DFT-PBE run on beta-yttrium pyrosilicate (C2/m, no. 12), Y-site In, on 1 of 8 sublattice sites finished: ΔE_sub = 5.60 eV
DFT-PBE run on MoGeSi (I4mm, no. 107), (110) surface plane, 9.3 Å thick layer finished: electron work function = 4.25 eV
DFT-PBEsol run on cupric oxide (P4_2/mmc, no. 131) finished: near-Fermi-level density of states (DOS, window half-width ≈ 0.4 eV) = 0.563 states/eV per atom
HSE06@PBE run on mercury sulfide (P3_221, no. 154), S-site Bi, on 1 of 12 sublattice sites finished: computed E_LUMO − E_HOMO = 0.816 eV, total magnetization of the cell = 1 Bohr magnetons, largest atomic spin magnetic moment = 0.241 Bohr magnetons